r2SCAN gives Zn in an interstitial position in Ti$_{5}$Ge$_{4}$ (#62) a binding energy (BE) of one additional Zn atom of -2.46 eV, an insertion voltage for a single Zn atom of -1.23 V, a relaxation volume Ω$_{rel}$ of an interstitial zinc atom of 17.2 Å^3 and a change in total magnetization of the cell upon insertion of one Zn atom of 0.00 Bohr magnetons.
r2SCAN predicts that La$_{4}$N$_{3}$F(0001) (#166) has a surface energy σ of 0.4 J m-2.
HSE06 predicts that ZnMgGeS$_{4}$ (#82) has a computed bandgap of 3.5 eV.
r²SCAN+rVV10 predicts that potassium trifluoromethoxide (KCOF$_{3}$) (#14) has a heat of formation of -2.2 eV atom⁻¹.
r2SCAN gives PbZnB2O5 (C2) a r2SCAN high-frequency relative permittivity of 3.66.
the study of a defect (r²SCAN, against HSE06's band edges) predicts that Fe on In's site in bixbyite In2O3 (Ia-3) has an E$_{f}$(defect) at E$_{F}$ = (E$_{V}$ + E$_{C}$)/2 for the most favorable chemical potentials of 0.60 eV.
r2SCAN gives In$_{2}$Ag$_{2}$SiS$_{6}$(010) (#9) a surface energy σ of 0.4 J m-2.
r²SCAN+U (on a learned potential's structures, which DFT didn't relax again where its forces were small, with any size correction from that potential's own relaxations) predicts that olivine MnMgGeO$_{4}$ has an interstitial H migration barrier along the lowest-energy path of 0.256 eV.